{"compound": "cubic CaZrO3", "space_group": "Pm-3m", "system": "started as Cmmm", "method": "WC", "remark": "doubtful: it includes the strain energy of another functional's geometry", "energy relative to the Pm-3m phase [meV atom⁻¹]": -0.01}
{"compound": "tetragonal SrSnO3", "method": "MACE-MPA-0 (machine-learned potential)", "energy relative to the Pm-3m phase [meV atom⁻¹]": -35.64}